Computed values

When Pt$_{2}$Ni (space group #164) is calculated with DFT-LDA, the net magnetic moment is 0.39 μB/atom.

We ran DFT-LDA on a (110)-oriented surface of MnFeNi$_{2}$ (space group #47) (6.0 Å film) (remark: not the ground state) and found that its net magnetic moment is 1.72 μB/atom.

When a (110)-oriented surface of MoCoSi (space group #216) (9.8 Å film) is calculated with GGA-PBEsol, the net magnetic moment is 0.00 μB/atom.

When the (100) surface of SrFe2O3 (space group Cmmm) (3.8 Å film) is calculated with GGA-PBEsol, the net magnetic moment is 1.33 μB/atom.

When a 2D sheet of HfVSe$_{4}$ (space group #10) (1 layer) is calculated with GGA-PBE, the net magnetic moment is 0.19 μB/atom.

When Mn$_{2}$VSbTe$_{5}$ (space group #156) is calculated with DFT-LDA, the net magnetic moment is 1.29 μB/atom.

We ran HSE06 hybrid DFT on KMgNiO$_{6}$I (space group #149) and found that its net magnetic moment is 0.20 μB/atom.

We ran GGA-PBEsol on a (001)-oriented surface of fcc cobalt metal (12.2 Å film) and found that its net magnetic moment is 1.67 μB/atom.